formula; space group; system; method; result
Cd3ZnTe4; I-42m; -; r²SCAN; bulk modulus B 43 GPa
Mg2TeSe; R3m; N incorporated on the Se sublattice; r2SCAN+rVV10, against HSE06's band edges; "energy of the defect's acceptor level (E_VBM = 0) 0.52 eV; deepest defect level measured from the nearest band edge 0.52 eV"
GaRuO4; Cmmm; neutral O vacancy; r²SCAN; change in net magnetic moment per vacancy 0.23 μ_B
Sc3NbO; Pm-3m; -; r²SCAN; "maximum on-site magnetic moment 0.60 μ_B; saturation magnetization 0.14 T; magnitude of the spin polarization at the Fermi level 45 %; ferromagnetic stabilization energy relative to the lowest competing magnetic order 25 meV per magnetic atom"
Ta2NbRe; Fm-3m; -; r²SCAN; "volumetric mass density 15.77 g/cm^3; E_hull (compound itself excluded from the hull) 26 meV/atom; cohesive energy Ec 7.75 eV/atom; D(EF) 0.76 per eV per atom"
(010) wurtz-kesterite Li2ZnSnS4 surface; -; -; r2SCAN+rVV10; ionization potential (IP) 6.5 eV
(001) AgCuZnSiTe4 surface; I-4; -; r²SCAN; E_surf 0.3 J/m²
Zr5Sn3O; P63/mcm; -; GGA-PBEsol; net spin moment 0.0 Bohr magnetons per atom
Zr3GeO8; I-42m; -; r²SCAN; formation energy per atom -3.3 eV/atom
GaTi3N2; P63/mmc; -; OFR2; volume per atom 12 A^3/atom
Sc3Ga5O12; Ia-3d; -; HSE; calculated Eg (direct) 5.45 eV
(21-34) La3ScO6 surface; R-3; -; r²SCAN; E_surf 0.9 J/m²